Calculated properties

| Compound | Space group | Method | Mean electron effective mass [m_e] |
|---|---|---|---|
| KMn(HSO4)(SO4)·2H2O | P1 | r2SCAN+U | 0.53 |